Simulation summary

low-density amorphous InGaZnO4 (5.24 g/cm³), O atom (bonded to 2 In and 1 Zn; 3.39 Å from the defect) at interstitial H (charge +1; as a hydroxyl; nearest metals Zn at 2.6 Å, Zn at 2.6 Å, In at 2.8 Å, In at 2.9 Å and Ga at 3.2 Å); HSE06 on r2SCAN geometries (remark: such values missed their lab check; a learned potential made the glass); oxygen-17 quadrupolar coupling C_Q: 5.54 MHz